{"compound": "magnesium molybdenum oxide (Mg3MoO6)", "space_group": "R-3, no. 148", "method": "r²SCAN", "stiffness matrix element C11 [GPa]": 256, "stiffness matrix element C12 [GPa]": 100, "stiffness matrix element C13 [GPa]": 98.6, "stiffness matrix element C33 [GPa]": 211, "stiffness matrix element C44 [GPa]": 78.7, "stiffness matrix element C14 [GPa]": -9.4}
{"compound": "Rh-Cu compound RhCu5", "space_group": "C2/m, no. 12", "method": "r²SCAN", "stiffness matrix element C44 [GPa]": 81.4, "stiffness matrix element C55 [GPa]": 49.8, "stiffness matrix element C66 [GPa]": 92.1, "stiffness matrix element C15 [GPa]": 35.9, "stiffness matrix element C25 [GPa]": -8.6, "stiffness matrix element C35 [GPa]": -30.8}
{"compound": "(O2)Zn2F5", "space_group": "Cmmm", "method": "r²SCAN", "stiffness matrix element C44 [GPa]": 22.4, "stiffness matrix element C55 [GPa]": 25.2, "stiffness matrix element C66 [GPa]": 19.7}
{"compound": "C6H12CaN4O9S2", "space_group": "P-1, no. 2", "method": "r2SCAN+rVV10", "stiffness matrix element C45 [GPa]": -1.0, "stiffness matrix element C46 [GPa]": 0.0, "stiffness matrix element C56 [GPa]": -0.1}